Computed values

crystal; symmetry; functional; energy relative to the composition-weighted average of TiTe and HfTe in their P6̄m2 forms [meV/atom]
Hf₅TiTe₆ (hafnium titanium telluride); No. 189; r2SCAN+rVV10+SOC; 4.897